DFT results

Q: What does r2SCAN on HSE06 geometries give for the Nb_{Hf}–In_{Hf} complex in baddeleyite-type hafnium dioxide (charge -1, spin 1/2, about C1 symmetry, nucleus: Nb with 7 O at 1.94 to 2.27 Å, part of the defect and with the most spin) (remark: not checked against measurements)?
A: The quadrupole coupling eQVzz/h of ⁹³Nb is 115 MHz.